First-principles data

[r²SCAN] La₂O [R3̄m]: capacity for Li down to 0.05 V = 0 mAh/g